Task: estimate the DFT-r2SCAN result for Os4PbSb12 (space group Im-3).
Answer: volume 24.4 Å³ per atom